DFT results

We ran rev-vdW-DF2 on CHC adsorbed on Al/Sc-terminated Al3Sc(111) (1.16 nm² cell) (remark: not checked against measurements) and found that its E_f per adsorbate at 0.9 nm⁻² (average, referenced to CH4(g) and H2(g)) is 2.96 eV.
When an adlayer of IrCp on Ir(111) (1.61 nm² cell) is calculated with r2SCAN+rVV10//rev-vdW-DF2 (remark: not checked against measurements; at best metastable in rev-vdW-DF2; a forced packing, past saturation; lies above a mixture of thinner and denser layers in rev-vdW-DF2), the average formation energy per adsorbate at a coverage of 5.0 nm⁻², relative to bulk Ir and gas-phase CH4 and H2 is 6.43 eV.
We ran rev-vdW-DF2 on an adlayer of dmap on Si-terminated NiSi2(111) (1.54 nm² cell, dmap: 1-dimethylamino-2-propoxide) (remark: not checked against measurements; the surface itself rearranges; a forced packing, past saturation) and found that its integral formation energy per adsorbate at 5.2 nm⁻² coverage, vs. CH4(g), H2O(g), NH3(g) and H2(g) is 4.31 eV and its integral formation energy per adsorbate at 5.9 nm⁻² coverage, vs. CH4(g), H2O(g), NH3(g) and H2(g) is 5.19 eV.
We ran optB88-vdW//rev-vdW-DF2 on an adsorbate layer of N(CH3)2 on Al3Ta(110) with Al termination (1.4 nm² cell) (remark: not checked against measurements; the surface itself rearranges; at best metastable in rev-vdW-DF2; a forced packing, past saturation; may be far too high, as forms that rebuild the surface were set aside) and found that its mean formation energy per adsorbate at 7.2 per nm², referenced to CH4(g), NH3(g) and H2(g) is 1.96 eV.
We ran RPBE//rev-vdW-DF2 on an adlayer of atomic I on Si-terminated PtSi(011) (axes b < a < c) (1.58 nm² cell) (remark: not checked against measurements; lies above a mixture of thinner and denser layers in rev-vdW-DF2) and found that its average formation energy per adsorbate at a coverage of 8.9 nm⁻², relative to gas-phase I2 is -0.30 eV.
When an adlayer of TiCp on Si-terminated C49-TiSi2(021) (axes a < c < b) (1.9 nm² cell) is calculated with optB88-vdW//rev-vdW-DF2 (remark: not checked against measurements; a forced packing, past saturation; the program warned about an electronic state), the average formation energy per adsorbate at a coverage of 4.7 nm⁻², relative to bulk Ti and gas-phase CH4 and H2 is 4.15 eV.
We ran r2SCAN+rVV10//rev-vdW-DF2 on CH3O adsorbed on Al/Rh-terminated RhAl(110) (1.01 nm² cell) (remark: not checked against measurements; the surface itself rearranges; at best metastable in rev-vdW-DF2; may be far too high, as forms that rebuild the surface were set aside) and found that its mean formation energy per adsorbate at 12.9 per nm², referenced to CH4(g), H2O(g) and H2(g) is 1.01 eV.
When a layer of adsorbed N(CH3)2 on β-Mo2N(001) with mixed Mo/N termination (1.08 nm² cell) is calculated with rev-vdW-DF2 (remark: not checked against measurements), the mean formation energy per adsorbate at 0.9 per nm², referenced to CH4(g), NH3(g) and H2(g) is 0.80 eV, the mean formation energy per adsorbate at 1.9 per nm², referenced to CH4(g), NH3(g) and H2(g) is 0.80 eV, the mean formation energy per adsorbate at 2.8 per nm², referenced to CH4(g), NH3(g) and H2(g) is 0.83 eV, the mean formation energy per adsorbate at 3.7 per nm², referenced to CH4(g), NH3(g) and H2(g) is 0.83 eV, the mean formation energy per adsorbate at 4.6 per nm², referenced to CH4(g), NH3(g) and H2(g) is 0.93 eV and the mean formation energy per adsorbate at 5.6 per nm², referenced to CH4(g), NH3(g) and H2(g) is 1.11 eV.
When an adlayer of CHC on Si-terminated Mo5Si3(110) (1.01 nm² cell) is calculated with optB88-vdW//rev-vdW-DF2 (remark: not checked against measurements), the E_f per adsorbate at 1.0 nm⁻² (average, referenced to CH4(g) and H2(g)) is 2.77 eV, the E_f per adsorbate at 3.0 nm⁻² (average, referenced to CH4(g) and H2(g)) is 2.92 eV and the E_f per adsorbate at 4.0 nm⁻² (average, referenced to CH4(g) and H2(g)) is 3.07 eV.
When an adlayer of CH3C on Si-terminated Mo3Si(110) (1.35 nm² cell) is calculated with r2SCAN+rVV10//rev-vdW-DF2 (remark: not checked against measurements), the E_f per adsorbate at 9.6 nm⁻² (average, referenced to CH4(g) and H2(g)) is 2.50 eV, the E_f per adsorbate at 10.3 nm⁻² (average, referenced to CH4(g) and H2(g)) is 2.65 eV and the E_f per adsorbate at 11.8 nm⁻² (average, referenced to CH4(g) and H2(g)) is 2.92 eV.
When Ru(10-15) slab with a CH adsorbate layer (1.35 nm² cell) is calculated with r2SCAN+rVV10//rev-vdW-DF2, the E_f per adsorbate at 13.3 nm⁻² (average, referenced to CH4(g) and H2(g)) is 0.95 eV and the E_f per adsorbate at 14.8 nm⁻² (average, referenced to CH4(g) and H2(g)) is 1.11 eV.
When an adlayer of atomic H on Sc/Si-terminated ScSi(010) (axes c < a < b) (1.16 nm² cell) is calculated with r2SCAN+rVV10//rev-vdW-DF2 (remark: not checked against measurements; the surface itself rearranges; the program warned about an electronic state), the average formation energy per adsorbate at a coverage of 23.2 nm⁻², relative to gas-phase H2 is 0.07 eV.
When an adlayer of EtCp on Al-terminated RuAl(100) (1.61 nm² cell) is calculated with rev-vdW-DF2 (remark: not checked against measurements), the E_f per adsorbate at 0.6 nm⁻² (average, referenced to CH4(g) and H2(g)) is 5.77 eV, the E_f per adsorbate at 1.2 nm⁻² (average, referenced to CH4(g) and H2(g)) is 5.74 eV, the E_f per adsorbate at 1.9 nm⁻² (average, referenced to CH4(g) and H2(g)) is 5.71 eV, the E_f per adsorbate at 2.5 nm⁻² (average, referenced to CH4(g) and H2(g)) is 5.70 eV, the E_f per adsorbate at 3.1 nm⁻² (average, referenced to CH4(g) and H2(g)) is 5.95 eV and the E_f per adsorbate at 4.3 nm⁻² (average, referenced to CH4(g) and H2(g)) is 6.43 eV.
When N adlayer on CsCl-type RuSi (110) with a mixed Ru–Si termination (0.97 nm² cell) is calculated with RPBE//rev-vdW-DF2 (remark: not checked against measurements; the surface itself rearranges), the average formation energy per adsorbate at a coverage of 6.2 nm⁻², relative to gas-phase N2 is 0.39 eV, the average formation energy per adsorbate at a coverage of 8.2 nm⁻², relative to gas-phase N2 is 0.43 eV, the average formation energy per adsorbate at a coverage of 12.3 nm⁻², relative to gas-phase N2 is 0.52 eV, the average formation energy per adsorbate at a coverage of 14.4 nm⁻², relative to gas-phase N2 is 0.64 eV and the average formation energy per adsorbate at a coverage of 16.5 nm⁻², relative to gas-phase N2 is 0.71 eV.
When a cyclopentadienyl adlayer on Al-terminated Al3Ti(110) (1.87 nm² cell) is calculated with RPBE//rev-vdW-DF2 (remark: not checked against measurements), the E_f per adsorbate at 0.5 nm⁻² (average, referenced to CH4(g) and H2(g)) is 6.44 eV, the E_f per adsorbate at 1.1 nm⁻² (average, referenced to CH4(g) and H2(g)) is 6.45 eV, the E_f per adsorbate at 1.6 nm⁻² (average, referenced to CH4(g) and H2(g)) is 6.48 eV, the E_f per adsorbate at 2.1 nm⁻² (average, referenced to CH4(g) and H2(g)) is 6.50 eV, the E_f per adsorbate at 2.7 nm⁻² (average, referenced to CH4(g) and H2(g)) is 6.70 eV and the E_f per adsorbate at 3.2 nm⁻² (average, referenced to CH4(g) and H2(g)) is 6.81 eV.
When Cl-covered CoSi(100) surface with Co/Si termination (atomic Cl adlayer) (1.17 nm² cell) is calculated with r2SCAN+rVV10//rev-vdW-DF2 (remark: not checked against measurements; the surface itself rearranges; the slab's lower magnetic state isn't used), the average formation energy per adsorbate at a coverage of 8.5 nm⁻², relative to gas-phase Cl2 is -1.85 eV, the average formation energy per adsorbate at a coverage of 10.2 nm⁻², relative to gas-phase Cl2 is -1.68 eV, the average formation energy per adsorbate at a coverage of 11.1 nm⁻², relative to gas-phase Cl2 is -1.54 eV and the average formation energy per adsorbate at a coverage of 13.7 nm⁻², relative to gas-phase Cl2 is -1.20 eV.
When Pt(111) slab with a NH adsorbate layer (1.29 nm² cell) is calculated with r2SCAN+rVV10//rev-vdW-DF2 (remark: the surface itself rearranges; at best metastable in rev-vdW-DF2), the E_f per adsorbate at 14.0 nm⁻² (average, referenced to NH3(g) and H2(g)) is 1.72 eV.
We ran r2SCAN+rVV10//rev-vdW-DF2 on an adlayer of NH on Al-terminated γ-TiAl(110) (1.37 nm² cell) (remark: not checked against measurements; the surface itself rearranges; lies above a mixture of thinner and denser layers in rev-vdW-DF2; the slab's lower magnetic state isn't used) and found that its E_f per adsorbate at 11.0 nm⁻² (average, referenced to NH3(g) and H2(g)) is -0.93 eV.
We ran r2SCAN+rVV10//rev-vdW-DF2 on an adlayer of TiCp on Si-terminated TiSi(210) (axes b < c < a) (0.97 nm² cell) (remark: not checked against measurements; the program warned about an electronic state) and found that its average formation energy per adsorbate at a coverage of 3.1 nm⁻², relative to bulk Ti and gas-phase CH4 and H2 is 4.66 eV.
When Rh(211) slab with a CH3O adsorbate layer (1.07 nm² cell) is calculated with RPBE//rev-vdW-DF2 (remark: the surface itself rearranges; at best metastable in rev-vdW-DF2), the mean formation energy per adsorbate at 13.1 per nm², referenced to CH4(g), H2O(g) and H2(g) is 2.68 eV.
We ran rev-vdW-DF2 on Si-terminated tetragonal MoSi2(112) with an adlayer of Br atoms (1.24 nm² cell) (remark: not checked against measurements; the surface itself rearranges) and found that its average formation energy per adsorbate at a coverage of 6.5 nm⁻², relative to gas-phase Br2 is -1.70 eV, its average formation energy per adsorbate at a coverage of 8.1 nm⁻², relative to gas-phase Br2 is -1.55 eV and its average formation energy per adsorbate at a coverage of 9.7 nm⁻², relative to gas-phase Br2 is -1.34 eV.
We ran RPBE//rev-vdW-DF2 on Cl-covered HfN(100) surface with Hf/N termination (atomic Cl adlayer) (1.03 nm² cell) (remark: not checked against measurements; the surface itself rearranges; at best metastable in rev-vdW-DF2; a forced packing, past saturation; the program warned about an electronic state) and found that its average formation energy per adsorbate at a coverage of 12.7 nm⁻², relative to gas-phase Cl2 is -1.50 eV.
When N(CH3)2/IrSi(011), Si-terminated (axes b < a < c) (1.57 nm² cell) is calculated with RPBE//rev-vdW-DF2 (remark: not checked against measurements; a forced packing, past saturation), the mean formation energy per adsorbate at 5.7 per nm², referenced to CH4(g), NH3(g) and H2(g) is 2.71 eV.
When atomic N adsorbed on Ni-terminated δ-Ni2Si(100) (axes b < a < c) (1.05 nm² cell) is calculated with rev-vdW-DF2 (remark: not checked against measurements), the average formation energy per adsorbate at a coverage of 1.0 nm⁻², relative to gas-phase N2 is 0.07 eV and the average formation energy per adsorbate at a coverage of 3.8 nm⁻², relative to gas-phase N2 is 0.18 eV.
We ran optB88-vdW//rev-vdW-DF2 on an adlayer of atomic W on W(110) (1.14 nm² cell) (remark: not checked against measurements; a forced packing, past saturation) and found that its mean formation energy per adsorbate at 15.8 per nm², against W(s) is 0.57 eV.
When an adlayer of atomic N on Al/Ni-terminated NiAl(110) (0.94 nm² cell) is calculated with rev-vdW-DF2 (remark: not checked against measurements; the surface itself rearranges; lies above a mixture of thinner and denser layers in rev-vdW-DF2), the average formation energy per adsorbate at a coverage of 8.5 nm⁻², relative to gas-phase N2 is -0.14 eV.
When N(CH3)2 adsorbed on Al/Co-terminated CoAl(110) (0.91 nm² cell) is calculated with r2SCAN+rVV10//rev-vdW-DF2 (remark: not checked against measurements; the slab's lower magnetic state isn't used), the mean formation energy per adsorbate at 1.1 per nm², referenced to CH4(g), NH3(g) and H2(g) is 1.28 eV, the mean formation energy per adsorbate at 2.2 per nm², referenced to CH4(g), NH3(g) and H2(g) is 1.26 eV, the mean formation energy per adsorbate at 3.3 per nm², referenced to CH4(g), NH3(g) and H2(g) is 1.33 eV and the mean formation energy per adsorbate at 4.4 per nm², referenced to CH4(g), NH3(g) and H2(g) is 1.32 eV.
When an adsorbate layer of OH on Si-terminated RhSi(011) with the MnP structure (axes c > a > b) (1.58 nm² cell) is calculated with optB88-vdW//rev-vdW-DF2 (remark: not checked against measurements; the surface itself rearranges; lies above a mixture of thinner and denser layers in rev-vdW-DF2), the E_f per adsorbate at 6.3 nm⁻² (average, referenced to H2O(g) and H2(g)) is -1.10 eV, the E_f per adsorbate at 7.6 nm⁻² (average, referenced to H2O(g) and H2(g)) is -0.99 eV, the E_f per adsorbate at 10.1 nm⁻² (average, referenced to H2O(g) and H2(g)) is -0.82 eV and the E_f per adsorbate at 12.6 nm⁻² (average, referenced to H2O(g) and H2(g)) is -0.71 eV.
When F/Mo(111) adlayer system with atomic F (1.2 nm² cell) is calculated with RPBE//rev-vdW-DF2 (remark: the surface itself rearranges; at best metastable in rev-vdW-DF2; may be far too high, as forms that rebuild the surface were set aside), the average formation energy per adsorbate at a coverage of 21.6 nm⁻², relative to gas-phase F2 is -2.90 eV.
We ran optB88-vdW//rev-vdW-DF2 on Ni(111) slab with an Al(CH3) adsorbate layer (0.85 nm² cell) (remark: not checked against measurements; the surface itself rearranges; at best metastable in rev-vdW-DF2) and found that its average formation energy per adsorbate at a coverage of 13.0 nm⁻², relative to bulk Al and gas-phase CH4 and H2 is 0.05 eV.
When an adlayer of atomic Cl on Co(0001) (0.85 nm² cell) is calculated with RPBE//rev-vdW-DF2 (remark: not checked against measurements), the average formation energy per adsorbate at a coverage of 1.2 nm⁻², relative to gas-phase Cl2 is -1.90 eV, the average formation energy per adsorbate at a coverage of 2.4 nm⁻², relative to gas-phase Cl2 is -1.88 eV, the average formation energy per adsorbate at a coverage of 4.7 nm⁻², relative to gas-phase Cl2 is -1.86 eV, the average formation energy per adsorbate at a coverage of 5.9 nm⁻², relative to gas-phase Cl2 is -1.81 eV, the average formation energy per adsorbate at a coverage of 7.1 nm⁻², relative to gas-phase Cl2 is -1.73 eV and the average formation energy per adsorbate at a coverage of 8.2 nm⁻², relative to gas-phase Cl2 is -1.65 eV.
We ran rev-vdW-DF2 on an adlayer of NbCp on Si-terminated NbSi2(10-12) (2.05 nm² cell) (remark: not checked against measurements) and found that its average formation energy per adsorbate at a coverage of 0.5 nm⁻², relative to bulk Nb and gas-phase CH4 and H2 is 3.26 eV, its average formation energy per adsorbate at a coverage of 1.0 nm⁻², relative to bulk Nb and gas-phase CH4 and H2 is 3.27 eV, its average formation energy per adsorbate at a coverage of 1.5 nm⁻², relative to bulk Nb and gas-phase CH4 and H2 is 3.39 eV and its average formation energy per adsorbate at a coverage of 3.9 nm⁻², relative to bulk Nb and gas-phase CH4 and H2 is 4.12 eV.